Calculated properties

## BiIrO4 (space group C2/c, no. 15), double counting: following, bands: r2scan, kelvin: 600
r2SCAN+DMFT at 600 K results
relative change in ρ at one-tenth of the assumed scattering rate: 51 %

## MgTeO4 (space group P2/c, no. 13)
hybrid DFT (HSE06) results
calculated lowest direct bandgap: 3.91 eV
density: 5.44 g/cc
formation energy ΔE_cp relative to the most competing phases: -50 meV per atom

## PuBi2 (space group Cmcm, no. 63)
r2SCAN+rVV10, for the best-conducting or the mean polarisation results
lowest plasmon energy ħω_p (highest-conductivity or averaged polarization): 14.64 eV

## Li3Co2GaO6 (space group P-3m1, no. 164)
r2SCAN+U results
density: 5.12 g/cc
formation energy ΔE_cp relative to the most competing phases: 19 meV per atom

## Si7C (space group P-43m, no. 215)
Boltzmann equation in the hybrid HSE06 results
wave-like tunneling fraction of κ_L at room temperature from the Boltzmann transport equation with HSE06: 0.39 %
max/min LTC anisotropy at room temperature (DFT-HSE06 + BTE): 1.00
lattice thermal conductivity along the least conductive direction at room temperature (BTE, HSE06): 95.39 W/(m K)
avg. phonon linewidth/frequency (300 K, BTE, HSE06): 0.32 %
average lattice thermal conductivity at room temperature (HSE06): 95.4 W/(m K)

## ZrTiCo (space group Imma, no. 74)
DFT (r2SCAN) results
remark: the magnetic order is undecided
maximum local moment m_max: 0.45 μ_B
volume magnetization μ_0M: 0.00 T
absolute spin polarisation at the Fermi level: 0.00 %
lowest energy among non-FM spin configurations, referenced to FM: -1 meV per magnetic atom

## HfTi3 (space group P6_3/mmc, no. 194)
DFT (r2SCAN) results
hyperbolic bandwidth: 0.00 eV
CIELAB chroma: 3
L* colour parameter: 82
a* (+ red, − green): -2
b* color value (+ yellow, − blue): 2
smallest principal plasma frequency ħω_p: 3.64 eV

## PbZr3O4F6 (space group Fm-3m, no. 225)
DFT (r2SCAN) results
density: 6.67 g/cc
formation energy ΔE_cp relative to the most competing phases: -33 meV per atom
cohesive energy: 6.26 eV atom⁻¹